{"formula": "FeZrF6", "sg": "#2", "xc": "r²SCAN+U", "volume per atom [Å³/atom]": 15.6}